Calculated properties

| compound | space group | system | method | remark | result | observed |
|---|---|---|---|---|---|---|
| intermetallic BaZnGa3 | I4mm, #107 | - | r2SCAN meta-GGA | - | min. optical phonon freq. at Γ (imag. as negative) 70.19 1/cm | - |
| NaLi3Te2 | P-4m2 | - | MACE-MPA-0 (machine-learned potential) | without LO-TO splitting | maximum zone-center phonon frequency (no LO-TO splitting) 298 1/cm | - |
| Be4IrTl | F-43m | - | MS0 | - | volume 10.9 Å³/atom | - |
| D019 Fe3Sn | P6_3/mmc, #194 | - | r2SCAN meta-GGA | - | unit-cell edge length a 5.484 Å; lattice constant c 4.353 Å; ρ_calc 8.384 g/cc; ⟨dNN⟩ 2.545 Å; shortest Sn–neighbor distance in the first coordination shell 2.746 Å; longest Sn–X distance (X = first-shell neighbor) 2.784 Å | a = 5.44, c = 4.36 Å (D0_19, oxygen-stabilised phase) |
| intermetallic MgScTi | I4mm, #107 | - | LDA+SOC | - | volume 19.7 Å³/atom | - |
| yttrium scandium aluminum nitride (YSc2AlN4) | R-3m, #166 | (10-10) in-plane biaxial strain of +0.8% | DFT (PBEsol) | - | volume 11.3 Å³/atom | - |
| MgCd2S2Te | P3m1, #156 | 3 GPa | DFT (PBEsol) | - | min. optical phonon freq. at Γ (imag. as negative) 23.77 1/cm | - |
| Rb2ZnGeTe4 | I-42m | - | DFT (PBEsol) | - | C13 8.15 GPa; C33 52.27 GPa; C44 6.87 GPa; Poisson's ratio νH in the Hill approximation 0.285; aggregate compressional wave velocity VP 2.489 km s⁻¹; polycrystalline shear wave velocity 1.364 km s⁻¹ | - |
| In6N2P2SbAs | P1, #1 | - | r2SCAN meta-GGA | without LO-TO splitting | maximum zone-center phonon frequency (no LO-TO splitting) 513 1/cm | - |
| silicon dioxide | P6_322, #182 | - | HSE06 hybrid DFT | - | theoretical band gap Eg 7.30 eV | SiO2 (hexagonal, P3121): band gap = 8.9 eV (direct) |
| Pt2Ge2TeS | P2_1, #4 | 20 GPa | r2SCAN meta-GGA | - | unit-cell edge length a 5.888 Å; b 5.886 Å; lattice constant c 5.895 Å; ρ_calc 11.31 g/cc; ⟨dNN⟩ 2.388 Å; shortest Te–neighbor distance in the first coordination shell 2.506 Å | - |
| NbRh2Al3 | P4/mmm | -2% biaxial strain in the (001) plane | OFR2 | - | theoretical band gap Eg 0.00 eV | - |
| Ra4SrO5 | I4/m | on the lattice of Ba4SrO5 | DFT (PBEsol) | - | low-frequency dielectric constant 48.5 | - |
| indium gallium aluminum antimonide (InGa2Al2Sb5) | I-4m2, #119 | - | PBEsol0 | without LO-TO splitting | maximum zone-center phonon frequency (no LO-TO splitting) 345 1/cm | - |
| cesium lanthanum yttrium sulfide (Cs3LaY2S6) | Cm, #8 | - | DFT (PBEsol) | - | Debye temperature (elastic) 245.2 K | - |
| barium titanium sulfide (Ba3Ti2S6) | I4/mmm, #139 | (001) in-plane biaxial strain of +0.5% | r2SCAN meta-GGA | doubtful: the k-mesh, or the interpolation on it, may be too coarse | min. optical phonon freq. at Γ (imag. as negative) -87.78 1/cm | - |
| intermetallic NiAu4 | I4/m, #87 | - | HSE06 hybrid DFT | - | theoretical band gap Eg 0.00 eV | - |
| intermetallic Sr2CuZn | R3m, #160 | same cell size and shape as Ba2CuZn | HSE06+D3(BJ) | doubtful: differences from other cells or methods may come from unequal k-meshes, smearings or other settings; without LO-TO splitting | maximum zone-center phonon frequency (no LO-TO splitting) 149 1/cm | - |
| chalcopyrite magnesium silicon arsenide | - | - | r2SCAN meta-GGA | - | compression modulus 66 GPa | - |
| InAl2GaAsBi3 | Pm, #6 | 2 GPa | DFT (PBEsol) | - | volume 29.6 Å³/atom | - |
| In3Al2P2As3 | Imm2, #44 | strained +4.5% in shear between [100] and [001] | HSE06 hybrid DFT | without LO-TO splitting | maximum zone-center phonon frequency (no LO-TO splitting) 407 1/cm | - |
| zinc iron nitride (ZnFe7N2) | I4/mmm, #139 | - | DFT (PBEsol) | without LO-TO splitting | maximum zone-center phonon frequency (no LO-TO splitting) 731 1/cm | - |
| K2CdTe2 | Ibam | - | PET-MAD-S 1.6 (machine-learned potential) | - | formation energy per atom -1.08 eV atom⁻¹ | - |
| Lu2AsBi | R-3m, #166 | - | revTPSS | - | volume 22.9 Å³/atom | - |
| Ba2ScO3F | P4/nmm, #129 | - | DFT (PBEsol) | - | volume 16.3 Å³/atom | - |
| magnesium selenide | P4_2/mnm, #136 | - | HSE06 hybrid DFT | - | theoretical minimum direct energy gap 3.605 eV | MgSe (zincblende, F-43m): band gap = 4.0 eV |
| intermetallic AuPd2In | P4/mmm, #123 | - | r2SCAN meta-GGA | - | DOS within ~0.2 eV of EF 0.178 states/eV per atom; ⟨vF⟩ 6.342 10⁵ m/s; Hill shear modulus 57.89 GPa; polycrystalline Young's modulus (Hill) 154.5 GPa; C11 215.9 GPa; C12 116.7 GPa | - |
| potassium copper carbide (KCuC2) | P4/mmm, #123 | - | LDA+SOC | - | min. optical phonon freq. at Γ (imag. as negative) 62.22 1/cm | - |
| strontium chromium germanide (SrCrGe) | P4/nmm, #129 | - | DFT (PBEsol) | not the ground state | C13 31.97 GPa; C33 37.92 GPa; C44 29.10 GPa; max. atomic spin moment ms 2.630 μB; Poisson's ratio νH in the Hill approximation 0.221; aggregate compressional wave velocity VP 4.020 km s⁻¹ | - |
| wurtzite SiGe | - | strained +3.6% in shear between [11-20] and [0001] | DFT-LDA | - | strain energy per atom 3.891 meV per atom; shearing stress (τ) 1.670 GPa | - |
| Cd5S3Te2 | C2 | - | Stillinger-Weber (force field) | - | Debye temperature (elastic) 254.0 K | - |
| Sc2CSb | P63/mmc | - | MACE-MPA-0 (machine-learned potential) | - | Hill shear modulus 54.89 GPa; polycrystalline Young's modulus (Hill) 136.9 GPa; C11 190.7 GPa; C12 71.94 GPa; C13 40.45 GPa; C33 142.6 GPa | - |